compound & case & functional & remark & quadrupole interaction constant C_Q of the ⁷¹Ga nucleus [MHz] \\
\hline
InGaZnO$_{4}$ (amorphous, quench rate = 270 K/ps) & Ga atom (bonded to 4 O at 1.81 to 1.90 Å), non-defective cell, melt-quench realization 6 & LAK on r2SCAN geometries & such values missed their lab check; a learned potential made the glass & -12.3 \\